Simulation summary

Crystal & Space group & Theory & Result \\
\hline
monoclinic In$_2$GaAlTe$_4$ & C2, No. 5 & r2SCAN+rVV10 shifted to the HSE06 gap & refractive index at 589 nm (at 19° from c) 3.65; refractive index at 589 nm (at 57° from a) 4.10; refractive index at 589 nm (along b) 3.92 \\
monoclinic Mg$_5$GeBr$_{12}$ & C2/m, No. 12 & r2SCAN+rVV10 shifted to the HSE06 gap & refractive index at 589 nm (perpendicular to the ab plane) 1.97; refractive index at 589 nm (along a) 2.02; refractive index at 589 nm (along b) 2.02 \\
triclinic C$_8$H$_{13}$NO$_3$ & P$\bar{1}$, No. 2 & r2SCAN+rVV10 shifted to the HSE06 gap & refractive index at 589 nm (at 22° from b) 1.58; refractive index at 589 nm (at 30° from c) 1.60; refractive index at 589 nm (at 52° from a) 1.75 \\
trigonal LiGaUBr$_6$ & P$\bar{3}$1c, No. 163 & r2SCAN+U shifted to the HSE06 gap & refractive index at 589 nm (across c) 2.04; refractive index at 589 nm (along c) 2.05 \\